{"formula": "LiAg3O2", "sg": "No. 72", "xc": "r²SCAN", "density [g/cm³]": 7.18, "energy above competing phases [meV/atom]": -26, "cohesive energy [eV/atom]": 3.31, "experiment": "density 7.04 g/cm³"}